crystal & system & theory & remark & log10 of the reaction probability per collision from the gas (300 °C, if the layer doesn't block it) \\
\hline
the reaction CH3CH2I* → C2H5* + I* on Mo(110) precovered with 10.7 F per nm² & 1.12 nm² cell & harmonic transition-state theory on optB88-vdW//rev-vdW-DF2 & the same calculation in rev-vdW-DF2 missed its lab check on clean surfaces' barriers; the layer has a lower arrangement that the search missed; the layer rearranges into a higher form than its reference, and a lower one may exist; any barrier to entering the layer is left out; further bonds break past the saddle & 0.0 \\
transfer of one hydrogen atom from CH3CH(CH3)OH* to the surface, leaving CH3CH(CH2)OH*, on Rh(111) initially covered with 1.9 Cp rings/nm² & simulation cell of 1.57 nm² in the surface plane & harmonic transition-state theory on optB88-vdW//rev-vdW-DF2 & the same calculation in rev-vdW-DF2 missed its lab check on clean surfaces' barriers; any barrier to entering the layer is left out; may be too fast, as any rise to the separated fragments isn't counted & -3.4 \\
dissociation of adsorbed CH3OH into adsorbed CH3O and H on PF3-precovered Ir(111) (2.9 PF3 per nm²) & simulation cell of 1.03 nm² in the surface plane & harmonic transition-state theory on r2SCAN+rVV10//rev-vdW-DF2 & the same calculation in rev-vdW-DF2 missed its lab check on clean surfaces' barriers; any barrier to entering the layer is left out & -2.2 \\
reaction chd* → cyclo[CH2CHCHCHCHCH]* + H* on Ru(0001) precovered with 11.8 H per nm² & 1.02 nm² cell, chd: 1,3-cyclohexadiene & harmonic transition-state theory on r2SCAN+rVV10//rev-vdW-DF2 & the same calculation in rev-vdW-DF2 missed its lab check on clean surfaces' barriers; any barrier to entering the layer is left out; may be too fast, as any rise to the separated fragments isn't counted & 0.0 \\
elementary step SiCl4* → SiCl3* + Cl* on the Si termination of tetragonal WSi2(112) at 7.2 nm⁻² N precoverage & simulation cell of 1.24 nm² in the surface plane & harmonic transition-state theory on rev-vdW-DF2 & this method missed its lab check on clean surfaces' barriers; the barrier may be too high, as the path starts above the reactants' lowest state; the saddle has no imaginary mode on a rigid slab; the surface itself rearranges; the layer rearranges into a higher form than its reference, and a lower one may exist & -10.9 \\